Calculated properties

r2SCAN+rVV10 shifted to the HSE06 gap predicts that Tl2TbDySe4 (P2/m) has a refractive index at long wavelengths of 2.73, an electronic permittivity of 7.46, a refractive index at 589 nm of 2.98, a birefringence at long wavelengths of 0.090, a birefringence at 589 nm of 0.116 and an onset of direct absorption at 1 per μm of 2.87 eV.
r2SCAN shifted to the HSE06 gap gives Li2AgZnF6 (P1) a refractive index at long wavelengths of 1.61, an electronic permittivity of 2.59, a refractive index at 589 nm of 1.66, a birefringence at long wavelengths of 0.174, a birefringence at 589 nm of 0.226 and a Abbe number of 10.
r2SCAN shifted to the HSE06 gap predicts that RbB3N2H12 (P2_1/c) has a refractive index at long wavelengths of 1.55, an electronic permittivity of 2.40, a refractive index at 589 nm of 1.56, a birefringence at long wavelengths of 0.019, a birefringence at 589 nm of 0.021 and a Abbe number of 57.
r2SCAN shifted to the HSE06 gap gives Mg(OH)F (Pnma) a refractive index at long wavelengths of 1.47, an electronic permittivity of 2.16, a refractive index at 589 nm of 1.48, a birefringence at long wavelengths of 0.018, a birefringence at 589 nm of 0.017 and a Abbe number of 92.
r2SCAN+U shifted to the HSE06 gap predicts that Tl2CoGeO6 (R3) has a refractive index at long wavelengths of 2.35, an electronic permittivity of 5.53, a refractive index at 589 nm of 2.57, a birefringence at long wavelengths of 0.195, a birefringence at 589 nm of 0.179 and an onset of direct absorption at 1 per μm of 1.93 eV.
r2SCAN+rVV10 shifted to the HSE06 gap gives CmTeCl (P4/nmm) a refractive index at long wavelengths of 2.93, an electronic permittivity of 8.58, a refractive index at 589 nm of 3.49, a birefringence at long wavelengths of 0.206, a birefringence at 589 nm of 0.355 and an onset of direct absorption at 1 per μm of 1.24 eV.
r2SCAN shifted to the HSE06 gap gives Cs3RbAu4 (Pmmm) a refractive index at long wavelengths of 2.48, an electronic permittivity of 6.17, a refractive index at 589 nm of 3.05, a birefringence at long wavelengths of 0.006, a birefringence at 589 nm of 0.034 and an onset of direct absorption at 1 per μm of 1.72 eV.
r2SCAN shifted to the HSE06 gap gives Cu2ScGaO4 (P-3m1) a refractive index at long wavelengths of 2.15, an electronic permittivity of 4.62, a refractive index at 589 nm of 2.23, a birefringence at long wavelengths of 0.174, a birefringence at 589 nm of 0.214 and an onset of direct absorption at 1 per μm of 4.08 eV.
r2SCAN+rVV10 shifted to the HSE06 gap predicts that RbAg2PSe4 (I-42m) has a refractive index at long wavelengths of 2.52, an electronic permittivity of 6.37, a refractive index at 589 nm of 2.78, a birefringence at long wavelengths of 0.202, a birefringence at 589 nm of 0.236 and an onset of direct absorption at 1 per μm of 2.48 eV.
r2SCAN+U+rVV10 shifted to the HSE06 gap predicts that Rb2MgMnBr6 (R-3m) has a refractive index at long wavelengths of 1.80, an electronic permittivity of 3.25, a refractive index at 589 nm of 1.84, a birefringence at long wavelengths of 0.006, a birefringence at 589 nm of 0.006 and a Abbe number of 32.
r2SCAN+rVV10 shifted to the HSE06 gap gives Rb2Na3CuAs2 (P6_3/mmc) a refractive index at long wavelengths of 2.54, an electronic permittivity of 6.47, a refractive index at 589 nm of 3.28, a birefringence at long wavelengths of 0.443, a birefringence at 589 nm of 1.555 and an onset of direct absorption at 1 per μm of 1.48 eV.
r2SCAN shifted to the HSE06 gap predicts that strontium pyrovanadate (Cmc2_1) has a refractive index at long wavelengths of 2.23, an electronic permittivity of 4.99, a refractive index at 589 nm of 2.35, a birefringence at long wavelengths of 0.076, a birefringence at 589 nm of 0.127 and a Abbe number of 13.
r2SCAN+U shifted to the HSE06 gap predicts that SrCo3(PO4)3 (Imma) has a refractive index at long wavelengths of 1.89, an electronic permittivity of 3.57, a refractive index at 589 nm of 2.36, a birefringence at long wavelengths of 0.135, a birefringence at 589 nm of 0.750 and an onset of direct absorption at 1 per μm of 1.83 eV.
r2SCAN+rVV10 shifted to the HSE06 gap gives CuGa2AsTe2 (I-4m2) a refractive index at long wavelengths of 3.29, an electronic permittivity of 10.8, a refractive index at 589 nm of 3.80, a birefringence at long wavelengths of 0.119, a birefringence at 589 nm of 0.553 and an onset of direct absorption at 1 per μm of 1.00 eV.
r2SCAN+rVV10 shifted to the HSE06 gap predicts that RaCl4 (C2/m) has a refractive index at long wavelengths of 2.03, an electronic permittivity of 4.10, a refractive index at 589 nm of 2.13, a birefringence at long wavelengths of 0.827, a birefringence at 589 nm of 1.031 and an onset of direct absorption at 1 per μm of 3.90 eV.
r2SCAN+rVV10 shifted to the HSE06 gap predicts that Ce4Te3S4 (C2/m) has a refractive index at long wavelengths of 2.43, an electronic permittivity of 5.88, a refractive index at 589 nm of 2.56, a birefringence at long wavelengths of 0.226, a birefringence at 589 nm of 0.290 and an onset of direct absorption at 1 per μm of 2.75 eV.
r2SCAN shifted to the HSE06 gap gives HfTa(AsO4)3 (R3c) a refractive index at long wavelengths of 1.71, an electronic permittivity of 2.91, a refractive index at 589 nm of 1.73, a birefringence at long wavelengths of 0.001, a birefringence at 589 nm of 0.001 and a Abbe number of 41.
r2SCAN shifted to the HSE06 gap predicts that CoAs2 (P21/c) has a refractive index at long wavelengths of 5.13, an electronic permittivity of 26.3, a refractive index at 589 nm of 5.06, a birefringence at long wavelengths of 0.216, a birefringence at 589 nm of 0.610 and an onset of direct absorption at 1 per μm of 0.81 eV.
r2SCAN+U shifted to the HSE06 gap gives Cu6CrO8 (Pm-3) a refractive index at long wavelengths of 2.92, an electronic permittivity of 8.54, a refractive index at 589 nm of 3.47, an onset of direct absorption at 1 per μm of 2.51 eV, a calculated onset above band gap of 0.06 eV and an onset of direct absorption at 10 per μm of 2.52 eV.
r2SCAN+U shifted to the HSE06 gap predicts that LaCoTeO6 (P312) has a refractive index at long wavelengths of 1.99, an electronic permittivity of 3.96, a refractive index at 589 nm of 2.03, a birefringence at long wavelengths of 0.055, a birefringence at 589 nm of 0.064 and a Abbe number of 32.
r2SCAN+U shifted to the HSE06 gap predicts that CoAl2O4 (Fd-3m) has a refractive index at long wavelengths of 1.77, an electronic permittivity of 3.13, a refractive index at 589 nm of 1.79, a Abbe number of 58, an onset of direct absorption at 1 per μm of 5.31 eV and a calculated onset above band gap of 0.21 eV. When it is measured, the refractive index is 1.74 (298 K, blue light).
r2SCAN shifted to the HSE06 gap gives Sr2GaSbO6 (Fm-3m) a refractive index at long wavelengths of 1.91, an electronic permittivity of 3.66, a refractive index at 589 nm of 1.95, a Abbe number of 36, an onset of direct absorption at 1 per μm of 3.80 eV and a calculated onset above band gap of 0.84 eV.
r2SCAN shifted to the HSE06 gap predicts that Li5(PO4)F2 (Amm2) has a refractive index at long wavelengths of 1.51, an electronic permittivity of 2.29, a refractive index at 589 nm of 1.52, a birefringence at long wavelengths of 0.011, a birefringence at 589 nm of 0.011 and a Abbe number of 93.
r2SCAN+rVV10 shifted to the HSE06 gap predicts that C14H14O2Se (P-1) has a refractive index at long wavelengths of 1.83, an electronic permittivity of 3.33, a refractive index at 589 nm of 1.90, a birefringence at long wavelengths of 0.444, a birefringence at 589 nm of 0.564 and a Abbe number of 13.
r2SCAN shifted to the HSE06 gap gives KLYF (P2_1/c) a refractive index at long wavelengths of 1.45, an electronic permittivity of 2.09, a refractive index at 589 nm of 1.45, a birefringence at long wavelengths of 0.004, a birefringence at 589 nm of 0.004 and a Abbe number of 100.
r2SCAN shifted to the HSE06 gap predicts that cesium tungstate (Pnma) has a refractive index at long wavelengths of 1.72, an electronic permittivity of 2.96, a refractive index at 589 nm of 1.75, a birefringence at long wavelengths of 0.011, a birefringence at 589 nm of 0.012 and a Abbe number of 44.
r2SCAN+U shifted to the HSE06 gap predicts that CuCoPu2O8 (Cmmm) has a refractive index at long wavelengths of 2.86, an electronic permittivity of 8.18, a birefringence at long wavelengths of 0.786, a birefringence at 589 nm of 0.741, an onset of direct absorption at 1 per μm of 1.91 eV and a calculated onset above band gap of 0.09 eV.
r2SCAN+U shifted to the HSE06 gap gives cubic cesium manganese fluoride a refractive index at long wavelengths of 1.58, an electronic permittivity of 2.49, a refractive index at 589 nm of 1.59, a Abbe number of 74, an onset of direct absorption at 1 per μm of 6.93 eV and a calculated onset above band gap of 0.85 eV. In experiments on CsMnF3 (phase not stated), the refractive index is 1.527 (298 K, mean index).
r2SCAN+rVV10 shifted to the HSE06 gap gives C7H14Cl2N6OS2 (P-1) a refractive index at long wavelengths of 1.79, an electronic permittivity of 3.22, a refractive index at 589 nm of 1.84, a birefringence at long wavelengths of 0.244, a birefringence at 589 nm of 0.284 and a Abbe number of 23.
r2SCAN+U shifted to the HSE06 gap predicts that K2FeF4 (I4/mmm) has a refractive index at long wavelengths of 1.45, an electronic permittivity of 2.11, a refractive index at 589 nm of 1.46, a birefringence at long wavelengths of 0.000, a birefringence at 589 nm of 0.001 and a Abbe number of 73.
r2SCAN shifted to the HSE06 gap + spin-orbit coupling gives AgBi5Te8 (F-43m) a refractive index at long wavelengths of 4.38, an electronic permittivity of 19.1, a refractive index at 589 nm of 4.39, an onset of direct absorption at 1 per μm of 0.84 eV, a calculated onset above band gap of 0.16 eV and an onset of direct absorption at 10 per μm of 1.15 eV.
r2SCAN shifted to the HSE06 gap predicts that Ba3SrCl4F4 (P4mm) has a refractive index at long wavelengths of 1.68, an electronic permittivity of 2.83, a refractive index at 589 nm of 1.70, a birefringence at long wavelengths of 0.011, a birefringence at 589 nm of 0.012 and a Abbe number of 57.